C1 In1 Ni1 Rh2 [P4/mmm, tetragonal] / MACE-MPA-0 (machine-learned potential) / atomic volume 13.0 Å³/atom